Relaxed structures from a DFT study of an O vacancy near the interface of SiO2 on the polar faces of 4H-SiC (model 3)

They can include metastable forms and reference structures, such as a clean host or a free molecule. Learned potentials proposed many of the starting structures, and made any amorphous part.

A periodic cell (C91H8O61Si119), relaxed in r2SCAN:
279
Lattice="11.0972 0 0 -0.4268 11.089 0 -0.2774 0.1456 26.3739" pbc="T T T"
C 4.119 4.505 0.59
C 3.292 7.495 0.623
C 0.041 0.066 0.74
C 8.035 0.8 0.667
C 5.031 1.536 0.693
C 1.96 2.196 0.743
C 10.131 3.026 0.718
C 7.131 3.772 0.676
C 1.16 5.236 0.738
C 5.515 9.657 0.683
C 9.301 5.98 0.785
C 6.316 6.721 0.758
C 0.341 8.186 0.784
C 8.514 8.993 0.815
C 2.419 10.423 0.838
Si 3.717 2.764 1.221
Si 9.774 1.276 1.262
Si 6.739 2.037 1.302
Si 0.729 3.512 1.323
Si 8.848 4.255 1.306
Si 5.847 4.992 1.29
Si 2.872 5.748 1.264
Si 8.033 7.216 1.334
Si 5.023 7.954 1.31
Si 4.194 10.895 1.276
Si -0.1 6.47 1.355
Si 2.035 8.67 1.373
Si 10.234 9.459 1.393
Si 7.179 10.197 1.363
Si 1.627 0.556 1.61
C 9.733 1.29 3.193
C 6.73 2.033 3.195
C 3.726 2.773 3.157
C 0.75 3.512 3.221
C 8.858 4.249 3.205
C 5.861 4.993 3.186
C 2.889 5.74 3.178
C -0.093 6.473 3.243
C 8.021 7.23 3.223
C 5.018 7.955 3.204
C 7.171 10.177 3.238
C 4.173 10.901 3.195
C 2.043 8.681 3.26
C 10.181 9.44 3.275
C 1.617 0.557 3.402
Si 6.305 0.311 3.842
Si 8.443 2.522 3.826
Si 5.44 3.268 3.808
Si 2.462 4.012 3.818
Si 10.568 4.75 3.847
Si 7.58 5.488 3.824
Si 4.589 6.228 3.825
Si 6.731 8.447 3.844
Si 3.348 1.06 3.875
Si 0.314 1.806 3.895
Si 1.614 6.957 3.862
Si 9.73 7.71 3.867
Si 3.748 9.182 3.855
Si 0.77 9.901 3.936
Si 8.884 10.667 3.864
C 6.305 0.308 5.74
C 8.442 2.525 5.729
C 5.448 3.269 5.714
C 2.467 4.013 5.726
C 10.577 4.753 5.746
C 7.585 5.49 5.724
C 4.594 6.231 5.724
C 6.729 8.444 5.739
C 3.333 1.057 5.765
C 0.325 1.8 5.779
C 1.616 6.965 5.757
C 9.724 7.711 5.762
C 3.745 9.188 5.753
C 0.763 9.917 5.812
C 8.873 10.663 5.761
Si 6.729 2.036 6.344
Si 8.869 4.257 6.347
Si 5.875 4.998 6.337
Si 1.615 0.567 6.397
Si 9.717 1.299 6.378
Si 3.747 2.785 6.357
Si 0.762 3.527 6.372
Si 2.894 5.736 6.362
Si -0.092 6.481 6.376
Si 8.013 7.216 6.359
Si 5.022 7.952 6.362
Si 2.044 8.686 6.399
Si 10.147 9.431 6.405
Si 7.161 10.164 6.368
Si 4.175 10.907 6.378
C 6.728 2.034 8.232
C 3.741 2.783 8.242
C 8.877 4.262 8.233
C 5.876 5.002 8.225
C 8.018 7.22 8.247
C 1.61 0.568 8.298
C 9.722 1.296 8.259
C 0.766 3.526 8.264
C 2.892 5.742 8.255
C -0.089 6.492 8.269
C 5.02 7.953 8.253
C 2.037 8.695 8.289
C 10.148 9.436 8.301
C 7.161 10.158 8.261
C 4.165 10.905 8.266
Si 7.163 3.768 8.833
Si 10.993 0.074 8.929
Si 8.016 0.799 8.866
Si 5.012 1.547 8.866
Si 2.045 2.298 8.908
Si 10.152 3.019 8.87
Si 4.169 4.501 8.86
Si 1.182 5.255 8.887
Si 9.299 5.994 8.87
Si 6.313 6.729 8.862
Si 3.314 7.467 8.899
Si 0.333 8.213 8.937
Si 8.446 8.932 8.918
Si 5.449 9.677 8.888
Si 2.461 10.417 8.92
C 8.012 0.789 10.745
C 7.167 3.77 10.703
C 4.167 4.5 10.747
C 6.319 6.735 10.746
C -0.111 0.084 10.844
C 5.005 1.543 10.755
C 2.048 2.306 10.825
C 10.153 3.012 10.757
C 1.179 5.263 10.782
C 9.311 5.998 10.755
C 3.307 7.473 10.801
C 8.455 8.925 10.836
C 5.443 9.676 10.781
C 2.453 10.422 10.828
C 0.336 8.227 10.862
Si 6.729 2.038 11.292
Si 8.883 4.265 11.315
Si 5.883 5.005 11.305
Si 1.605 0.578 11.447
Si 9.677 1.313 11.439
Si 3.774 2.792 11.43
Si 0.745 3.543 11.393
Si 2.897 5.733 11.373
Si -0.097 6.491 11.434
Si 8.024 7.179 11.436
Si 5.026 7.944 11.389
Si 7.157 10.159 11.398
Si 4.167 10.91 11.415
Si 2.046 8.708 11.5
Si 10.148 9.457 11.515
C 6.721 2.016 13.106
C 8.91 4.273 13.141
C 5.865 5.013 13.13
C 1.601 0.614 13.332
C 0.72 3.564 13.309
C 2.913 5.735 13.269
C -0.083 6.498 13.335
C 5.028 7.915 13.268
C 7.138 10.139 13.276
C 4.171 10.913 13.315
C 9.632 1.333 13.379
C 3.819 2.793 13.435
C 8.029 7.136 13.368
C 2.066 8.714 13.481
C 10.149 9.486 13.475
Si 2.463 4.009 13.73
Si 6.317 0.355 13.797
Si 0.263 1.836 13.867
Si 8.289 2.676 13.875
Si 5.669 3.328 13.899
Si 10.496 4.802 13.917
Si 7.545 5.294 13.89
Si 4.642 6.176 13.85
Si 1.637 6.935 13.943
Si 6.74 8.378 13.858
Si 3.333 1.054 13.96
Si 9.722 7.709 14.009
Si 3.845 9.177 13.992
Si 8.778 10.688 14.014
Si 0.787 10.016 14.088
C 7.172 3.759 15.122
O 6.44 0.577 15.411
O 0.139 2 15.469
O 10.172 4.909 15.55
O 4.73 5.947 15.479
O 1.761 6.641 15.544
H 9.738 7.669 15.489
O 6.678 8.248 15.481
O 3.291 0.975 15.595
O 4.211 9.165 15.616
O 8.453 10.701 15.645
O 0.945 10.306 15.726
H 7.168 3.75 16.208
O 1.799 3.966 16.244
Si 5.53 8.755 16.515
Si 7.104 11.116 16.478
Si 2.287 0.239 16.652
Si 0.785 2.708 16.752
Si 1.856 5.577 16.753
Si 4.691 6.055 17.101
Si 10.316 4.935 17.184
O 6.295 9.954 17.288
O 1.537 1.473 17.45
O 7.904 1.21 17.486
O 5.182 7.539 17.517
O 10.682 3.391 17.599
O 0.538 5.776 17.618
O 3.178 5.817 17.6
O 5.548 4.885 17.789
O 2.634 10.569 17.823
O 9.172 5.672 18.029
Si 7.584 1.667 18.986
O 7.022 3.18 19.017
Si 5.7 4.094 19.201
O 4.434 3.141 19.545
Si 9.512 6.362 19.509
O 10.42 7.687 19.529
Si 2.512 10.503 19.454
O 6.512 0.671 19.696
O 8.974 1.612 19.809
Si 0.952 8.037 19.888
O 1.147 9.741 19.86
O 3.841 9.659 19.877
O 3.003 0.936 20.082
O 8.044 6.729 20.073
O 10.254 5.146 20.327
O 5.906 5.184 20.372
O 5.703 7.816 20.642
Si 3.804 2.196 20.727
Si 6.656 6.535 20.859
Si 4.636 8.951 21.093
Si 6.228 0.593 21.307
Si 9.013 1.684 21.419
O 4.996 1.582 21.645
O 0.962 7.786 21.58
O 2.926 3.156 21.688
Si 10.292 4.493 21.803
O 5.49 10.167 21.786
O 9.354 3.18 21.878
O 10.111 0.667 22.011
O 7.566 1.2 22
O 2.663 5.819 22.126
O 3.569 8.273 22.088
O 0.653 4.139 22.385
O 7.028 6.334 22.429
Si 2.257 7.375 22.428
Si 2.252 4.324 22.583
O 9.61 5.566 22.781
O 8.734 9.641 23.258
Si 8.228 5.992 23.444
Si 9.504 11.055 23.443
O 1.95 7.599 24.045
O -0.123 11.025 24.112
O 2.697 4.221 24.166
O 8.647 7.279 24.311
Si 8.056 8.746 24.42
O 9.035 0.832 24.471
O 7.778 4.915 24.537
O 6.45 8.629 24.531
O 5.272 4.131 24.604
O 7.141 2.435 24.663
O 3.959 9.118 24.718
O 5.956 11.115 24.674
O 4.096 6.423 24.772
Si 3.906 4.835 25.081
Si 3.181 7.737 25.109
Si 7.596 0.998 25.185
Si 6.75 3.88 25.196
Si 5.387 9.685 25.198
Si 0.828 0.405 25.553
O 1.364 1.982 25.697
O 8.548 9.443 25.79
O 1.753 10.567 25.788
H 4.763 1.662 25.968
H 9.887 3.194 25.994
H 0.835 5.38 26.013
H 6.051 6.873 26.037
H 9.057 6.145 26.069
H 0.073 8.343 26.06

A periodic cell (C91H8O61Si119), relaxed in r2SCAN:
279
Lattice="11.0972 0 0 -0.4268 11.089 0 -0.2774 0.1456 26.3739" pbc="T T T"
C 3.259 7.482 0.548
C 4.122 4.493 0.586
C 0.03 0.051 0.733
C 8.024 0.784 0.657
C 5.025 1.525 0.685
C 1.953 2.183 0.739
C 10.124 3.01 0.718
C 7.136 3.763 0.666
C 1.147 5.218 0.729
C 6.306 6.706 0.742
C 5.497 9.641 0.653
C 9.292 5.966 0.783
C 0.324 8.172 0.777
C 8.501 8.98 0.807
C 2.407 10.409 0.824
Si 3.711 2.751 1.22
Si 2.861 5.739 1.241
Si 9.765 1.261 1.261
Si 6.734 2.026 1.296
Si 0.721 3.496 1.325
Si 8.846 4.242 1.313
Si 5.847 4.979 1.29
Si 8.022 7.202 1.332
Si 5 7.937 1.273
Si 4.182 10.883 1.265
Si -0.11 6.455 1.356
Si 2.023 8.655 1.352
Si 10.221 9.445 1.393
Si 7.164 10.18 1.353
Si 1.618 0.542 1.605
C 9.726 1.276 3.189
C 6.725 2.022 3.188
C 3.72 2.762 3.152
C 0.744 3.499 3.219
C 8.853 4.237 3.208
C 5.857 4.98 3.182
C 2.882 5.731 3.16
C -0.1 6.459 3.241
C 8.012 7.216 3.219
C 5.003 7.94 3.178
C 2.037 8.665 3.244
C 7.16 10.162 3.227
C 4.166 10.888 3.184
C 10.173 9.425 3.271
C 1.611 0.543 3.397
Si 6.298 0.299 3.837
Si 8.437 2.509 3.828
Si 5.435 3.256 3.809
Si 2.457 4.002 3.816
Si 7.574 5.475 3.829
Si 4.58 6.216 3.817
Si 6.718 8.431 3.835
Si 3.74 9.168 3.847
Si 3.342 1.049 3.873
Si 0.309 1.793 3.896
Si 10.563 4.737 3.853
Si 1.609 6.944 3.859
Si 9.723 7.696 3.869
Si 0.765 9.885 3.933
Si 8.876 10.652 3.862
C 6.302 0.297 5.734
C 8.438 2.514 5.729
C 5.443 3.259 5.712
C 2.464 4.003 5.724
C 10.573 4.742 5.749
C 7.578 5.477 5.727
C 4.587 6.219 5.719
C 6.721 8.43 5.733
C 3.741 9.175 5.746
C 3.331 1.048 5.763
C 0.322 1.79 5.778
C 1.613 6.953 5.755
C 9.72 7.696 5.763
C 0.763 9.902 5.809
C 8.87 10.649 5.756
Si 6.725 2.026 6.346
Si 5.866 4.987 6.345
Si 1.613 0.555 6.399
Si 9.715 1.287 6.379
Si 3.743 2.777 6.364
Si 0.76 3.517 6.381
Si 8.864 4.246 6.354
Si 2.889 5.723 6.371
Si -0.093 6.467 6.385
Si 8.008 7.203 6.364
Si 5.015 7.938 6.366
Si 2.043 8.671 6.404
Si 10.145 9.417 6.407
Si 7.157 10.151 6.365
Si 4.173 10.896 6.377
C 6.725 2.026 8.232
C 3.739 2.779 8.25
C 8.874 4.253 8.238
C 5.865 4.99 8.235
C 1.611 0.558 8.295
C 9.721 1.285 8.256
C 0.766 3.519 8.272
C 2.887 5.729 8.266
C -0.085 6.479 8.278
C 8.017 7.207 8.25
C 5.014 7.937 8.258
C 2.041 8.678 8.297
C 10.15 9.423 8.3
C 7.161 10.145 8.255
C 4.168 10.896 8.262
Si 7.159 3.761 8.841
Si 10.994 0.062 8.929
Si 8.013 0.789 8.862
Si 5.009 1.542 8.872
Si 2.046 2.288 8.918
Si 10.151 3.01 8.876
Si 4.157 4.496 8.894
Si 1.186 5.245 8.916
Si 9.305 5.984 8.883
Si 6.312 6.716 8.871
Si 3.312 7.443 8.926
Si 0.336 8.2 8.947
Si 8.448 8.921 8.919
Si 5.45 9.661 8.884
Si 2.464 10.405 8.918
C 8.009 0.781 10.736
C 7.163 3.769 10.709
C -0.107 0.073 10.841
C 5.001 1.543 10.758
C 2.051 2.296 10.827
C 10.155 3.003 10.758
C 4.149 4.502 10.794
C 1.181 5.25 10.82
C 9.325 5.992 10.77
C 6.322 6.722 10.753
C 3.305 7.44 10.841
C 8.462 8.914 10.834
C 5.451 9.656 10.771
C 2.464 10.41 10.815
C 0.345 8.217 10.872
Si 6.728 2.033 11.289
Si 8.886 4.258 11.319
Si 5.875 5 11.33
Si 1.615 0.565 11.438
Si 9.675 1.304 11.429
Si 0.748 3.523 11.42
Si 8.031 7.168 11.438
Si 5.03 7.927 11.402
Si 7.163 10.149 11.388
Si 4.181 10.897 11.394
Si 3.767 2.789 11.471
Si 2.872 5.716 11.497
Si -0.079 6.488 11.476
Si 2.059 8.702 11.507
Si 10.157 9.446 11.518
C 6.726 2.018 13.1
C 8.915 4.272 13.144
C 5.853 5.012 13.156
C 1.62 0.598 13.319
C 0.723 3.529 13.303
C 5.039 7.896 13.279
C 7.154 10.13 13.263
C 4.206 10.896 13.279
C 9.627 1.318 13.356
C 3.802 2.798 13.449
C -0.057 6.503 13.399
C 8.037 7.126 13.362
C 2.859 5.7 13.472
C 2.096 8.733 13.452
C 10.166 9.474 13.484
Si 6.338 0.352 13.777
Si 0.258 1.804 13.846
Si 6.757 8.372 13.841
Si 3.375 1.04 13.907
Si 8.295 2.671 13.869
Si 5.655 3.316 13.905
Si 10.529 4.771 13.896
Si 7.545 5.285 13.895
Si 4.622 6.164 13.904
Si 9.719 7.697 14.024
Si 3.874 9.176 13.982
Si 8.794 10.68 13.999
Si 2.401 3.927 14.06
Si 1.64 7.023 14.1
Si 0.821 10.005 14.071
C 7.174 3.744 15.125
O 6.468 0.581 15.394
O 3.45 0.863 15.529
O 0.141 1.838 15.462
O 10.26 4.815 15.53
O 4.757 5.994 15.533
H 9.695 7.664 15.507
O 6.754 8.287 15.466
O 4.27 9.151 15.614
O 8.486 10.714 15.635
O 2.083 3.626 15.697
O 1.684 7.257 15.749
O 1.039 10.25 15.717
H 7.183 3.736 16.211
Si 1.057 2.619 16.535
Si 5.613 8.777 16.502
Si 7.142 11.144 16.455
Si 2.446 0.161 16.58
Si 10.566 4.839 17.114
Si 4.667 6.149 17.134
O 6.346 9.99 17.287
O 1.757 1.421 17.357
Si 1.748 6.947 17.373
O 7.941 1.239 17.47
O 0.03 3.377 17.524
O 0.666 5.791 17.549
O 5.352 7.567 17.534
O 3.167 6.239 17.683
O 2.825 10.492 17.747
O 5.35 4.869 17.826
O 9.347 5.418 18.011
Si 7.588 1.703 18.956
O 6.965 3.193 18.961
Si 5.639 4.084 19.206
Si 9.638 6.173 19.439
O 10.515 7.552 19.387
Si 2.646 10.438 19.356
Si 0.987 8.033 19.487
O 4.411 3.115 19.633
O 1.234 9.653 19.609
O 6.536 0.689 19.678
O 8.968 1.694 19.804
O 3.888 9.511 19.848
O 8.188 6.551 20.015
O 3.077 0.818 20.057
O 10.438 5.081 20.352
O 5.926 5.179 20.361
O 5.958 7.837 20.491
Si 3.815 2.097 20.757
Si 6.782 6.481 20.792
O 1.5 7.494 20.966
Si 4.83 8.875 21.003
Si 6.278 0.576 21.288
Si 9.031 1.702 21.413
O 5.01 1.494 21.671
O 5.592 10.126 21.715
O 2.869 2.944 21.752
Si 10.367 4.468 21.844
O 9.398 3.18 21.917
O 10.107 0.647 21.987
O 7.586 1.219 21.992
O 3.877 8.05 22.002
O 2.841 5.609 22.067
Si 2.519 7.197 22.199
O 7.109 6.323 22.375
O 0.7 4.116 22.478
Si 2.308 4.185 22.622
O 9.677 5.594 22.756
O 8.734 9.624 23.248
Si 8.278 5.976 23.426
Si 9.492 11.048 23.432
O 2.032 7.569 23.75
O -0.134 11.02 24.1
O 2.741 4.132 24.199
O 8.65 7.265 24.307
Si 8.046 8.731 24.412
O 9.02 0.825 24.451
O 7.839 4.865 24.489
O 6.439 8.607 24.504
O 5.316 4.172 24.59
O 3.947 9.106 24.647
O 5.953 11.091 24.646
O 7.117 2.414 24.656
O 4.061 6.395 24.728
Si 3.148 7.723 24.987
Si 3.93 4.814 25.091
Si 7.583 0.98 25.178
Si 6.781 3.874 25.187
Si 5.37 9.665 25.169
Si 0.815 0.391 25.55
O 1.355 1.966 25.692
O 8.528 9.432 25.779
O 1.739 10.547 25.772
H 4.756 1.654 25.96
H 9.88 3.183 25.993
H 0.81 5.356 26.004
H 6.051 6.847 26.02
H 9.05 6.125 26.069
H 0.041 8.328 26.053

A periodic cell (C91H8O61Si119, charge +1, net moment 1 μB), relaxed in r2SCAN:
279
Lattice="11.0972 0 0 -0.4268 11.089 0 -0.2774 0.1456 26.3739" pbc="T T T"
C 3.25 7.494 0.549
C 4.114 4.503 0.587
C 0.019 0.057 0.735
C 8.014 0.79 0.658
C 5.016 1.534 0.684
C 1.947 2.181 0.729
C 10.116 3.015 0.719
C 7.127 3.77 0.667
C 1.14 5.222 0.729
C 6.296 6.714 0.743
C 5.487 9.65 0.655
C 9.283 5.973 0.783
C 0.314 8.179 0.775
C 8.49 8.986 0.804
C 2.4 10.425 0.817
Si 3.706 2.765 1.222
Si 2.853 5.749 1.243
Si 9.747 1.268 1.265
Si 6.725 2.036 1.296
Si 0.705 3.507 1.33
Si 8.833 4.25 1.314
Si 5.838 4.988 1.29
Si 8.01 7.209 1.331
Si 4.99 7.947 1.274
Si 4.178 10.893 1.269
Si -0.122 6.461 1.358
Si 2.01 8.659 1.355
Si 10.206 9.45 1.395
Si 7.152 10.189 1.354
Si 1.595 0.547 1.614
C 9.717 1.282 3.191
C 6.716 2.029 3.189
C 3.71 2.769 3.152
C 0.737 3.504 3.219
C 8.845 4.243 3.209
C 5.848 4.988 3.183
C 2.874 5.74 3.162
C -0.108 6.466 3.241
C 8.004 7.223 3.219
C 4.995 7.948 3.18
C 2.028 8.676 3.244
C 7.152 10.168 3.229
C 4.157 10.896 3.187
C 10.164 9.432 3.273
C 1.602 0.55 3.401
Si 6.289 0.307 3.84
Si 8.426 2.517 3.832
Si 5.426 3.265 3.812
Si 2.449 4.012 3.82
Si 7.564 5.483 3.832
Si 4.572 6.224 3.821
Si 6.708 8.439 3.839
Si 3.732 9.177 3.85
Si 3.334 1.057 3.877
Si 0.296 1.801 3.903
Si 10.552 4.745 3.856
Si 1.6 6.952 3.862
Si 9.712 7.703 3.873
Si 0.754 9.892 3.939
Si 8.864 10.659 3.866
C 6.294 0.303 5.736
C 8.43 2.521 5.731
C 5.435 3.265 5.714
C 2.456 4.011 5.727
C 7.57 5.484 5.73
C 4.579 6.226 5.722
C 6.713 8.436 5.736
C 3.733 9.182 5.749
C 3.322 1.055 5.766
C 0.314 1.797 5.782
C 10.566 4.748 5.75
C 1.605 6.96 5.757
C 9.712 7.703 5.765
C 0.754 9.909 5.813
C 8.862 10.655 5.76
Si 5.859 4.993 6.35
Si 1.606 0.561 6.406
Si 9.707 1.293 6.385
Si 6.717 2.031 6.351
Si 3.736 2.783 6.37
Si 0.753 3.524 6.387
Si 8.857 4.252 6.359
Si 2.883 5.73 6.376
Si -0.1 6.474 6.39
Si 8.001 7.209 6.369
Si 5.008 7.944 6.371
Si 2.037 8.678 6.41
Si 10.138 9.423 6.413
Si 7.149 10.157 6.37
Si 4.166 10.902 6.382
C 6.717 2.033 8.234
C 8.867 4.26 8.242
C 5.857 4.998 8.239
C 1.603 0.565 8.3
C 9.713 1.292 8.26
C 3.73 2.786 8.254
C 0.758 3.526 8.277
C 2.879 5.737 8.269
C -0.093 6.487 8.281
C 8.009 7.214 8.254
C 5.005 7.944 8.262
C 2.033 8.685 8.3
C 10.142 9.43 8.304
C 7.153 10.152 8.259
C 4.159 10.903 8.265
Si 7.151 3.767 8.847
Si 10.987 0.068 8.938
Si 8.006 0.794 8.869
Si 5.001 1.547 8.879
Si 2.039 2.294 8.926
Si 10.144 3.016 8.884
Si 4.15 4.502 8.901
Si 1.179 5.251 8.925
Si 9.298 5.991 8.89
Si 6.305 6.723 8.879
Si 3.305 7.449 8.934
Si 8.441 8.927 8.927
Si 5.442 9.667 8.892
Si 2.457 10.411 8.926
Si 0.329 8.207 8.956
C 8.001 0.788 10.74
C 7.155 3.776 10.713
C -0.116 0.08 10.846
C 4.992 1.551 10.762
C 2.043 2.304 10.832
C 10.146 3.01 10.763
C 4.14 4.51 10.798
C 1.173 5.258 10.825
C 9.318 6 10.775
C 6.314 6.73 10.758
C 3.297 7.448 10.846
C 8.454 8.921 10.839
C 5.442 9.663 10.776
C 2.455 10.418 10.82
C 0.337 8.225 10.877
Si 6.718 2.042 11.297
Si 8.876 4.267 11.328
Si 5.865 5.009 11.339
Si 1.605 0.574 11.449
Si 9.665 1.312 11.44
Si 0.738 3.533 11.43
Si 8.021 7.176 11.448
Si 5.02 7.935 11.412
Si 7.153 10.158 11.398
Si 4.171 10.906 11.404
Si 3.758 2.799 11.482
Si 2.862 5.725 11.508
Si -0.088 6.497 11.487
Si 2.05 8.711 11.518
Si 10.147 9.454 11.53
C 6.719 2.025 13.106
C 8.907 4.278 13.15
C 5.846 5.019 13.162
C 1.612 0.606 13.325
C 0.715 3.536 13.309
C 5.031 7.902 13.285
C 7.146 10.136 13.269
C 4.199 10.903 13.285
C 9.619 1.325 13.362
C -0.064 6.51 13.406
C 8.03 7.131 13.368
C 3.794 2.805 13.455
C 2.85 5.707 13.477
C 2.088 8.741 13.457
C 10.159 9.481 13.49
Si 6.329 0.359 13.788
Si 3.366 1.047 13.918
Si 0.249 1.812 13.857
Si 8.284 2.68 13.88
Si 5.647 3.324 13.915
Si 10.52 4.779 13.908
Si 7.536 5.292 13.906
Si 4.614 6.172 13.916
Si 6.747 8.38 13.852
Si 9.711 7.705 14.035
Si 3.866 9.184 13.993
Si 8.785 10.688 14.011
Si 2.391 3.935 14.072
Si 1.632 7.032 14.111
Si 0.813 10.014 14.082
C 7.165 3.753 15.133
O 6.463 0.59 15.4
O 3.442 0.869 15.537
O 0.131 1.847 15.47
O 10.245 4.82 15.536
O 4.75 5.999 15.541
H 9.686 7.673 15.517
O 6.746 8.292 15.473
O 4.265 9.159 15.62
O 8.477 10.721 15.642
O 2.073 3.634 15.703
O 1.031 10.26 15.724
O 1.677 7.271 15.754
H 7.173 3.743 16.219
Si 1.046 2.627 16.546
Si 5.605 8.783 16.513
Si 7.135 11.153 16.467
Si 2.439 0.169 16.592
Si 10.552 4.847 17.123
Si 4.657 6.154 17.145
O 6.338 9.998 17.294
O 1.75 1.43 17.364
Si 1.737 6.957 17.382
O 7.933 1.251 17.475
O 0.018 3.385 17.531
O 0.654 5.801 17.543
O 5.343 7.572 17.541
O 3.155 6.247 17.686
O 5.34 4.875 17.834
O 2.816 10.497 17.756
O 9.333 5.426 18.017
Si 7.578 1.713 18.963
O 6.953 3.2 18.968
Si 5.626 4.09 19.216
Si 9.624 6.18 19.446
O 10.502 7.558 19.392
Si 2.634 10.444 19.366
Si 0.971 8.041 19.492
O 4.397 3.122 19.641
O 1.221 9.659 19.614
O 6.53 0.694 19.684
O 8.96 1.706 19.808
O 3.875 9.515 19.856
O 8.175 6.556 20.024
O 3.066 0.824 20.066
O 10.426 5.086 20.356
O 5.913 5.184 20.371
O 5.945 7.842 20.495
Si 3.806 2.101 20.765
Si 6.768 6.488 20.798
O 1.49 7.498 20.968
Si 4.82 8.881 21.009
Si 6.271 0.58 21.293
Si 9.022 1.712 21.416
O 5.004 1.5 21.677
O 5.582 10.131 21.724
O 2.861 2.945 21.766
Si 10.355 4.474 21.848
O 9.384 3.188 21.928
O 10.103 0.659 21.99
O 7.582 1.218 22
O 3.867 8.055 22.012
O 2.833 5.614 22.073
Si 2.51 7.201 22.198
O 7.096 6.336 22.383
O 0.688 4.121 22.484
Si 2.296 4.19 22.623
O 9.668 5.601 22.763
O 8.722 9.631 23.249
Si 8.269 5.986 23.426
Si 9.481 11.054 23.426
O 2.023 7.572 23.754
O -0.144 11.018 24.103
O 2.725 4.143 24.206
O 8.643 7.273 24.314
Si 8.037 8.736 24.41
O 9.02 0.827 24.462
O 7.827 4.881 24.498
O 6.43 8.615 24.513
O 5.304 4.17 24.594
O 5.944 11.102 24.65
O 7.119 2.424 24.659
O 4.06 6.404 24.736
O 3.934 9.119 24.653
Si 3.141 7.728 24.979
Si 3.92 4.821 25.086
Si 7.577 0.988 25.174
Si 6.773 3.883 25.183
Si 5.36 9.675 25.166
Si 0.792 0.395 25.549
O 1.357 1.968 25.702
O 8.522 9.437 25.782
O 1.74 10.579 25.78
H 4.748 1.663 25.959
H 9.87 3.188 25.994
H 0.804 5.359 26.004
H 6.042 6.856 26.021
H 9.04 6.133 26.068
H 0.029 8.333 26.051
